Computed values

Compound; Symmetry; Case; Theory; Remark; Formation enthalpy [eV]
Pt9Zn2Sn; P4/mmm; neutral C interstitial, 24-atom cell, from the pure elements; PBEsol; -; 2.4
F6 Na2 Zr1; P-31m; Zr_Na[0], 27-atom cell, from the pure elements; HSE06; doubtful: it includes the strain energy of another functional's geometry; 5.1
C2 Sn1 Zr3; P63/mmc; v_C[0], 36-atom cell, from the pure elements; PET-MAD-S 1.6 (machine-learned potential); -; 2.7
Al1 Cu3 La2; P63/mmc; Cu_Al[0], 36-atom cell, from the pure elements; r2SCAN; -; 1.0
Ba1 Ca1 Sn2 Zn2; P-3m1; Sn_Zn[0], 24-atom cell, from the pure elements; r²SCAN+SOC; -; 0.4
Mg14 Sn1 Y1; P-6m2; H_i[0], 32-atom cell, from the pure elements; revTPSS; doubtful: it includes the strain energy of another functional's geometry; -0.4
Ga1 Mg1 Pt5; P4/mmm; B_i[0], 28-atom cell, from the pure elements; HSE06; doubtful: it includes the strain energy of another functional's geometry; -1.0
Hf2Ti2CN3; R3m; neutral N interstitial, 32-atom cell, from the pure elements; PET-OMat-S (machine-learned potential); -; 3.0
Ti2CoNi2Si10; R-3m; neutral Si vacancy (next to 1 Co, 3 Ni and 6 Si), 45-atom cell, from the pure elements; MACE-MPA-0 (machine-learned potential); -; 1.3
Se1 Te7 Ti1 Zr3; P3m1; Se_Te[0] (site 7 of 7), 36-atom cell, from the pure elements; r²SCAN+D3(BJ)-ATM; -; -0.4
Al7 Cu2 La1 Y2; C2/m; Cu_i[0], 36-atom cell, from the pure elements; vdW-DF; doubtful: it includes the strain energy of another functional's geometry; 2.8
MgCuSi; P31m; neutral Mg vacancy, 27-atom cell, from the pure elements; PBEsol; -; 1.5